Simulation summary

Formula; Symmetry; Method; Remark; ω_max(Γ) [cm-1]
Cd2HgMgTe4; #6; DFT (LDA); without LO-TO splitting; 257